Relaxed structures from a DFT study of a neutral Si atom on Ga's site in clean GaP(110)

They can include metastable forms and reference structures, such as a clean host or a free molecule. Learned potentials proposed many of the starting structures, and made any amorphous part.

A slab (Ga53H12P54Si, net moment 1 μB), relaxed in r2SCAN+rVV10 with the first 24 atoms held:
120
Lattice="11.5332 0 0 0 10.8736 0 0 0 30" pbc="T T F"
H 1.922 3.625 6
H 5.767 3.625 6
H 9.611 3.625 6
H 1.922 9.062 6
H 5.767 9.062 6
H 9.611 9.062 6
H 0 0.534 6.114
H 3.844 0.534 6.114
H 7.689 0.534 6.114
H 0 5.97 6.114
H 3.844 5.97 6.114
H 7.689 5.97 6.114
P 0 1.359 7.282
P 3.844 1.359 7.282
P 7.689 1.359 7.282
Ga 1.922 2.718 7.282
Ga 5.767 2.718 7.282
Ga 9.611 2.718 7.282
P 0 6.796 7.282
P 3.844 6.796 7.282
P 7.689 6.796 7.282
Ga 1.922 8.155 7.282
Ga 5.767 8.155 7.282
Ga 9.611 8.155 7.282
P 1.922 4.008 9.223
P 5.767 4.009 9.222
P 9.611 4.008 9.223
Ga 0 5.367 9.168
Ga 3.844 5.367 9.168
Ga 7.689 5.367 9.168
P 1.922 9.444 9.223
P 5.767 9.444 9.223
P 9.611 9.444 9.223
Ga 0 10.804 9.168
Ga 3.844 10.803 9.167
Ga 7.689 10.803 9.167
P 0 1.286 11.103
P 3.844 1.286 11.101
P 7.689 1.286 11.101
Ga 1.922 2.646 11.132
Ga 5.767 2.646 11.13
Ga 9.611 2.646 11.132
P 0 6.723 11.103
P 3.844 6.723 11.103
P 7.689 6.723 11.103
Ga 1.922 8.083 11.133
Ga 5.767 8.083 11.133
Ga 9.611 8.083 11.133
P 1.922 4.006 13.047
P 5.767 4.007 13.043
P 9.611 4.006 13.047
Ga 0 5.365 13.032
Ga 3.844 5.365 13.033
Ga 7.689 5.365 13.033
P 1.922 9.444 13.048
P 5.767 9.444 13.046
P 9.611 9.444 13.048
Ga 0 10.803 13.034
Ga 3.844 10.803 13.03
Ga 7.689 10.803 13.03
P 0 1.284 14.965
P 3.844 1.287 14.957
P 7.689 1.287 14.957
Ga 1.921 2.645 14.964
Ga 5.767 2.647 14.959
Ga 9.612 2.645 14.964
P 0 6.723 14.96
P 3.844 6.723 14.961
P 7.689 6.723 14.961
Ga 1.922 8.082 14.964
Ga 5.767 8.082 14.962
Ga 9.612 8.082 14.964
P 1.921 4.014 16.878
P 5.767 4.011 16.872
P 9.612 4.014 16.878
Ga 0 5.376 16.896
Ga 3.846 5.371 16.893
Ga 7.688 5.371 16.893
P 1.923 9.442 16.883
P 5.767 9.446 16.877
P 9.61 9.442 16.883
Ga 0 10.803 16.899
Ga 3.843 10.804 16.886
Ga 7.691 10.804 16.886
P 0 1.277 18.832
P 3.841 1.278 18.814
P 7.692 1.278 18.814
Ga 1.92 2.647 18.785
Ga 5.767 2.628 18.77
Ga 9.613 2.647 18.785
P 0 6.722 18.831
P 3.851 6.706 18.835
P 7.682 6.706 18.835
Ga 1.93 8.084 18.801
Ga 5.767 8.084 18.789
Ga 9.604 8.084 18.801
P 1.921 4.029 20.715
P 5.767 3.967 20.714
P 9.612 4.029 20.715
P 1.934 9.473 20.732
P 5.767 9.465 20.721
P 9.599 9.473 20.732
Ga 0 5.391 20.808
Ga 3.856 5.373 20.817
Ga 7.677 5.373 20.817
Ga 0 10.82 20.812
Ga 3.863 10.847 20.797
Ga 7.67 10.847 20.797
Ga 1.926 7.71 22.238
Ga 5.767 7.712 22.243
Ga 9.608 7.71 22.238
Ga 1.935 2.299 22.258
Ga 9.598 2.299 22.257
Si 5.767 2.536 22.461
P 3.941 1.239 22.798
P 7.592 1.239 22.798
P 0 1.151 22.858
P 0 6.585 22.855
P 3.847 6.576 22.857
P 7.686 6.576 22.858

A slab (Ga53H12P54Si, net moment 1 μB), relaxed in r2SCAN+rVV10 with the first 24 atoms held:
120
Lattice="11.5332 0 0 0 10.8736 0 0 0 30" pbc="T T F"
H 1.922 3.625 6
H 5.767 3.625 6
H 9.611 3.625 6
H 1.922 9.062 6
H 5.767 9.062 6
H 9.611 9.062 6
H 0 0.534 6.114
H 3.844 0.534 6.114
H 7.689 0.534 6.114
H 0 5.97 6.114
H 3.844 5.97 6.114
H 7.689 5.97 6.114
P 0 1.359 7.282
P 3.844 1.359 7.282
P 7.689 1.359 7.282
Ga 1.922 2.718 7.282
Ga 5.767 2.718 7.282
Ga 9.611 2.718 7.282
P 0 6.796 7.282
P 3.844 6.796 7.282
P 7.689 6.796 7.282
Ga 1.922 8.155 7.282
Ga 5.767 8.155 7.282
Ga 9.611 8.155 7.282
P 1.922 4.008 9.223
P 5.766 4.008 9.223
P 9.611 4.008 9.222
Ga 0 5.367 9.168
Ga 3.844 5.367 9.168
Ga 7.689 5.367 9.168
P 1.922 9.445 9.222
P 5.767 9.445 9.222
P 9.611 9.444 9.223
Ga 0 10.804 9.168
Ga 3.844 10.804 9.169
Ga 7.689 10.804 9.168
P -0.001 1.286 11.102
P 3.844 1.286 11.106
P 7.689 1.286 11.102
Ga 1.922 2.646 11.132
Ga 5.767 2.646 11.132
Ga 9.611 2.646 11.132
P 0.001 6.723 11.103
P 3.844 6.723 11.102
P 7.688 6.723 11.103
Ga 1.922 8.083 11.13
Ga 5.767 8.083 11.13
Ga 9.611 8.082 11.132
P 1.923 4.006 13.047
P 5.766 4.006 13.047
P 9.611 4.007 13.045
Ga 0 5.365 13.033
Ga 3.844 5.365 13.032
Ga 7.689 5.365 13.033
P 1.921 9.446 13.043
P 5.767 9.446 13.043
P 9.611 9.441 13.046
Ga 3.844 10.802 13.037
Ga 7.691 10.803 13.032
Ga 11.531 10.803 13.032
P 3.844 1.289 14.97
P 7.691 1.289 14.96
P 11.531 1.289 14.96
Ga 1.919 2.646 14.963
Ga 5.769 2.646 14.963
Ga 9.611 2.653 14.966
P 0.002 6.72 14.962
P 3.844 6.723 14.959
P 7.687 6.72 14.962
Ga 1.921 8.079 14.952
Ga 5.768 8.079 14.952
Ga 9.611 8.079 14.962
P 1.928 4.004 16.881
P 5.761 4.004 16.881
P 9.611 4.023 16.879
Ga 0.007 5.375 16.901
Ga 3.844 5.367 16.889
Ga 7.682 5.375 16.901
P 1.916 9.445 16.865
P 5.773 9.445 16.865
P 9.611 9.446 16.874
Ga 3.844 10.783 16.881
Ga 7.694 10.811 16.89
Ga 11.528 10.811 16.89
P 3.844 1.248 18.848
P 7.696 1.286 18.822
P 11.526 1.286 18.822
Ga 1.907 2.647 18.805
Ga 5.782 2.647 18.805
Ga 9.611 2.664 18.794
P 0.005 6.719 18.837
P 3.844 6.7 18.828
P 7.684 6.719 18.837
Ga 1.935 8.07 18.765
Ga 5.754 8.07 18.765
Ga 9.611 8.08 18.785
P 1.923 4.023 20.725
P 5.766 4.023 20.725
P 9.611 4.027 20.729
P 1.977 9.497 20.68
P 5.712 9.497 20.68
P 9.611 9.469 20.7
Si 3.844 10.835 20.743
Ga 0.001 5.4 20.827
Ga 3.844 5.397 20.831
Ga 7.688 5.4 20.827
Ga 0.003 10.862 20.809
Ga 7.686 10.862 20.809
Ga 1.88 2.223 22.169
Ga 5.809 2.223 22.169
Ga 9.611 2.252 22.22
Ga 1.951 7.714 22.2
Ga 5.738 7.714 22.2
Ga 9.611 7.717 22.205
P 3.844 1.062 22.686
P 0.014 6.634 22.845
P 7.675 6.634 22.845
P 7.698 1.131 22.875
P 11.524 1.131 22.875
P 3.845 6.596 22.873

A slab (Ga53H12P54Si, net moment 1 μB), relaxed in r2SCAN+rVV10 with the first 24 atoms held:
120
Lattice="11.5332 0 0 0 10.8736 0 0 0 30" pbc="T T F"
H 1.922 3.625 6
H 5.767 3.625 6
H 9.611 3.625 6
H 1.922 9.062 6
H 5.767 9.062 6
H 9.611 9.062 6
H 0 0.534 6.114
H 3.844 0.534 6.114
H 7.689 0.534 6.114
H 0 5.97 6.114
H 3.844 5.97 6.114
H 7.689 5.97 6.114
P 0 1.359 7.282
P 3.844 1.359 7.282
P 7.689 1.359 7.282
Ga 1.922 2.718 7.282
Ga 5.767 2.718 7.282
Ga 9.611 2.718 7.282
P 0 6.796 7.282
P 3.844 6.796 7.282
P 7.689 6.796 7.282
Ga 1.922 8.155 7.282
Ga 5.767 8.155 7.282
Ga 9.611 8.155 7.282
P 1.922 4.008 9.222
P 5.767 4.007 9.226
P 9.611 4.008 9.222
Ga 0 5.367 9.167
Ga 3.845 5.366 9.167
Ga 7.689 5.366 9.167
P 1.923 9.445 9.223
P 5.767 9.445 9.222
P 9.61 9.445 9.223
Ga 0 10.803 9.167
Ga 3.845 10.804 9.167
Ga 7.689 10.804 9.167
P 0 1.283 11.103
P 3.844 1.288 11.102
P 7.69 1.288 11.102
Ga 1.92 2.647 11.131
Ga 5.767 2.646 11.139
Ga 9.614 2.647 11.131
P 0 6.725 11.1
P 3.845 6.722 11.101
P 7.688 6.722 11.102
Ga 1.923 8.082 11.132
Ga 5.767 8.082 11.13
Ga 9.61 8.082 11.132
P 1.919 4.012 13.041
P 9.614 4.012 13.041
Ga 0 5.377 13.035
Ga 3.842 5.366 13.032
Ga 7.691 5.366 13.031
P 1.925 9.439 13.048
P 5.767 9.44 13.045
P 9.608 9.439 13.048
Ga 0 10.797 13.034
Ga 3.844 10.798 13.026
Ga 7.689 10.798 13.026
P 5.767 4.009 13.059
P 0 1.286 14.955
P 3.839 1.288 14.95
P 7.694 1.288 14.95
Ga 1.917 2.649 14.953
Ga 5.767 2.625 14.959
Ga 9.616 2.649 14.953
P 0 6.74 14.963
P 3.852 6.712 14.966
P 7.681 6.712 14.966
Ga 1.933 8.089 14.975
Ga 5.767 8.079 14.961
Ga 9.601 8.089 14.975
P 1.914 4.012 16.863
P 5.767 3.967 16.919
P 9.619 4.012 16.864
Ga 0 5.386 16.891
Ga 3.832 5.366 16.905
Ga 7.701 5.367 16.905
P 5.767 9.445 16.873
P 1.931 9.465 16.885
P 9.602 9.465 16.885
Ga 0 10.813 16.892
Ga 3.862 10.818 16.882
Ga 7.672 10.818 16.882
P 0 1.265 18.831
P 3.9 1.315 18.83
P 7.633 1.315 18.83
Si 5.767 2.632 18.787
Ga 1.913 2.663 18.783
Ga 9.62 2.663 18.783
P 0 6.719 18.823
P 3.844 6.719 18.814
P 7.689 6.719 18.814
Ga 1.92 8.086 18.792
Ga 5.767 8.084 18.793
Ga 9.613 8.086 18.792
P 5.766 3.959 20.62
P 1.915 4.01 20.706
P 9.618 4.01 20.706
P 1.937 9.465 20.707
P 5.767 9.451 20.722
P 9.597 9.465 20.708
Ga 0 5.394 20.811
Ga 3.835 5.374 20.77
Ga 7.698 5.374 20.77
Ga 0 10.819 20.83
Ga 3.864 10.843 20.854
Ga 7.669 10.843 20.855
Ga 1.916 2.249 22.219
Ga 5.766 2.206 22.18
Ga 9.617 2.249 22.219
Ga 1.933 7.67 22.187
Ga 5.766 7.654 22.194
Ga 9.6 7.67 22.187
P 3.852 6.532 22.824
P 7.681 6.532 22.824
P 0 6.589 22.848
P 0 1.141 22.866
P 3.839 1.164 22.882
P 7.694 1.165 22.883

A slab (Ga53H12P54Si, net moment 1 μB), relaxed in r2SCAN+rVV10 with the first 24 atoms held:
120
Lattice="11.5332 0 0 0 10.8736 0 0 0 30" pbc="T T F"
H 1.922 3.625 6
H 5.767 3.625 6
H 9.611 3.625 6
H 1.922 9.062 6
H 5.767 9.062 6
H 9.611 9.062 6
H 0 0.534 6.114
H 3.844 0.534 6.114
H 7.689 0.534 6.114
H 0 5.97 6.114
H 3.844 5.97 6.114
H 7.689 5.97 6.114
P 0 1.359 7.282
P 3.844 1.359 7.282
P 7.689 1.359 7.282
Ga 1.922 2.718 7.282
Ga 5.767 2.718 7.282
Ga 9.611 2.718 7.282
P 0 6.796 7.282
P 3.844 6.796 7.282
P 7.689 6.796 7.282
Ga 1.922 8.155 7.282
Ga 5.767 8.155 7.282
Ga 9.611 8.155 7.282
P 1.923 4.007 9.223
P 5.766 4.007 9.223
P 9.611 4.01 9.22
Ga 0.001 5.366 9.167
Ga 3.844 5.366 9.166
Ga 7.688 5.366 9.167
P 1.922 9.447 9.221
P 5.767 9.447 9.221
P 9.611 9.441 9.223
Ga 3.844 10.805 9.174
Ga 7.691 10.804 9.167
Ga 11.531 10.804 9.167
P 3.844 1.289 11.118
P 7.692 1.291 11.099
P 11.53 1.291 11.099
Ga 1.92 2.646 11.133
Ga 5.769 2.646 11.133
Ga 9.611 2.658 11.136
P 0.003 6.718 11.104
P 3.844 6.72 11.101
P 7.685 6.718 11.104
Ga 1.922 8.079 11.124
Ga 5.767 8.079 11.124
Ga 9.611 8.076 11.132
P 9.611 4.023 13.049
Ga 0.011 5.373 13.046
Ga 3.844 5.363 13.031
Ga 7.678 5.373 13.046
P 1.916 9.444 13.035
P 5.773 9.444 13.035
P 9.611 9.442 13.039
Ga 3.844 10.779 13.033
Ga 7.695 10.806 13.025
Ga 11.527 10.806 13.025
P 1.93 3.994 13.053
P 5.758 3.994 13.053
P 7.697 1.288 14.95
P 11.525 1.288 14.95
Ga 1.942 8.09 14.949
Ga 5.746 8.09 14.949
P 3.844 1.249 15.009
Ga 1.905 2.644 14.981
Ga 5.783 2.644 14.981
Ga 9.611 2.661 14.962
P 0.01 6.742 14.969
P 3.844 6.716 14.958
P 7.679 6.742 14.969
Ga 9.611 8.09 14.961
P 1.92 4.013 16.872
P 5.769 4.013 16.872
P 9.611 4.015 16.871
Ga 3.844 5.368 16.899
Ga 7.691 5.377 16.897
Ga 11.531 5.377 16.897
P 9.611 9.447 16.871
P 1.98 9.492 16.87
P 5.709 9.492 16.87
Si 3.844 10.815 16.884
Ga 7.695 10.835 16.894
Ga 11.527 10.835 16.894
P 3.844 1.221 18.759
P 7.697 1.262 18.833
P 11.525 1.262 18.833
Ga 1.904 2.624 18.768
Ga 5.785 2.623 18.768
Ga 9.611 2.641 18.786
P 0.006 6.726 18.811
P 3.844 6.701 18.828
P 7.682 6.726 18.811
Ga 1.94 8.074 18.805
Ga 5.749 8.074 18.805
Ga 9.611 8.08 18.795
P 1.929 3.999 20.681
P 5.759 3.999 20.681
P 9.611 4.02 20.691
P 1.912 9.43 20.718
P 5.777 9.43 20.718
P 9.611 9.434 20.72
Ga 0.008 5.387 20.801
Ga 3.844 5.377 20.821
Ga 7.681 5.387 20.801
Ga 3.844 10.767 20.808
Ga 7.695 10.809 20.831
Ga 11.527 10.809 20.831
Ga 1.913 2.232 22.181
Ga 5.776 2.232 22.181
Ga 9.611 2.249 22.194
Ga 1.922 7.649 22.214
Ga 5.767 7.649 22.214
Ga 9.611 7.649 22.21
P 3.844 1.131 22.803
P 7.693 1.144 22.857
P 11.529 1.144 22.857
P 0.001 6.547 22.854
P 7.688 6.547 22.854
P 3.844 6.553 22.863

A slab (Ga53H12P54Si, net moment 1 μB), relaxed in r2SCAN+rVV10 with the first 24 atoms held:
120
Lattice="11.5332 0 0 0 10.8736 0 0 0 30" pbc="T T F"
H 1.922 3.625 6
H 5.767 3.625 6
H 9.611 3.625 6
H 1.922 9.062 6
H 5.767 9.062 6
H 9.611 9.062 6
H 0 0.534 6.114
H 3.844 0.534 6.114
H 7.689 0.534 6.114
H 0 5.97 6.114
H 3.844 5.97 6.114
H 7.689 5.97 6.114
P 0 1.359 7.282
P 3.844 1.359 7.282
P 7.689 1.359 7.282
Ga 1.922 2.718 7.282
Ga 5.767 2.718 7.282
Ga 9.611 2.718 7.282
P 0 6.796 7.282
P 3.844 6.796 7.282
P 7.689 6.796 7.282
Ga 1.922 8.155 7.282
Ga 5.767 8.155 7.282
Ga 9.611 8.155 7.282
P 1.931 3.994 9.229
P 5.758 3.995 9.229
P 9.611 4.018 9.221
Ga 0.009 5.372 9.176
Ga 3.844 5.364 9.165
Ga 7.68 5.372 9.176
P 1.917 9.449 9.217
P 5.771 9.449 9.217
P 9.611 9.444 9.219
Ga 3.844 10.786 9.166
Ga 7.695 10.807 9.165
Ga 11.527 10.807 9.165
P 7.697 1.288 11.094
P 11.525 1.288 11.094
Ga 9.611 2.663 11.133
P 0.009 6.74 11.107
P 3.844 6.716 11.099
P 7.679 6.74 11.107
Ga 1.942 8.089 11.121
Ga 5.746 8.089 11.121
Ga 9.611 8.088 11.131
P 3.844 1.249 11.155
Ga 1.905 2.645 11.153
Ga 5.785 2.646 11.153
P 1.919 4.011 13.042
P 5.769 4.011 13.042
P 9.611 4.013 13.042
Ga 3.844 5.364 13.039
Ga 7.691 5.375 13.036
Ga 11.531 5.375 13.036
P 9.611 9.439 13.042
P 1.978 9.483 13.043
P 5.71 9.483 13.043
Si 3.844 10.805 13.031
Ga 7.697 10.83 13.037
Ga 11.525 10.831 13.037
P 3.844 1.236 14.89
Ga 1.904 2.633 14.945
Ga 5.784 2.633 14.945
P 0.008 6.736 14.944
P 7.68 6.736 14.944
P 7.697 1.279 14.963
P 11.524 1.279 14.964
Ga 9.611 2.652 14.966
P 3.844 6.71 14.959
Ga 1.941 8.078 14.984
Ga 5.748 8.079 14.984
Ga 9.611 8.083 14.972
P 1.93 3.983 16.856
P 5.758 3.983 16.856
P 9.611 4.012 16.863
Ga 0.01 5.362 16.885
Ga 3.844 5.352 16.903
Ga 7.678 5.362 16.885
P 1.915 9.435 16.877
P 5.773 9.435 16.877
P 9.611 9.434 16.875
Ga 3.844 10.768 16.895
Ga 7.695 10.797 16.909
Ga 11.527 10.797 16.909
P 3.844 1.261 18.796
P 7.692 1.262 18.826
P 11.53 1.262 18.826
Ga 1.919 2.62 18.786
Ga 5.769 2.62 18.786
Ga 9.611 2.63 18.786
P 0.002 6.686 18.817
P 3.844 6.688 18.823
P 7.686 6.686 18.817
Ga 1.921 8.049 18.795
Ga 5.767 8.049 18.795
Ga 9.611 8.048 18.789
P 1.923 3.994 20.698
P 5.766 3.993 20.698
P 9.611 3.995 20.704
P 1.92 9.432 20.699
P 5.768 9.432 20.699
P 9.611 9.429 20.7
Ga 0 5.361 20.815
Ga 3.844 5.361 20.819
Ga 7.688 5.361 20.815
Ga 3.844 10.798 20.798
Ga 7.691 10.802 20.818
Ga 11.531 10.802 20.818
Ga 1.919 2.222 22.2
Ga 5.769 2.222 22.2
Ga 9.611 2.223 22.206
Ga 1.923 7.661 22.204
Ga 5.765 7.661 22.204
Ga 9.611 7.659 22.203
P 3.844 1.116 22.832
P 0.001 6.556 22.849
P 7.687 6.557 22.849
P 0 1.121 22.854
P 7.689 1.121 22.854
P 3.844 6.557 22.852
